Q: What does PET-OMAD-S (machine-learned potential) give for ZrFeRhGa in F4̄3m, #216 (at 6 GPa)?
A: The lowest optical phonon frequency at Γ (imaginary shown as negative) is 199.9 1/cm.